Simulation summary

compound & symmetry & case & method & energy per atom referenced to the Cmm2 atomic arrangement [meV/atom] \\
\hline
CdZn$_{3}$S$_{2}$Te$_{2}$ & Amm2 & ordered variant in Imm2 & Stillinger-Weber (force field) & 1.229 \\